ruthenium at the Σ19 (331)[1$\bar{1}$0] symmetric tilt grain boundary in fcc copper, solute concentration per unit boundary area: 0.9 nm⁻² by RPBE (remark: the same calculation in r2SCAN missed its lab check) => lowest segregation energy E$_{seg}$,min with respect to the most stable solute site in bulk Cu (negative if bound) -0.06 eV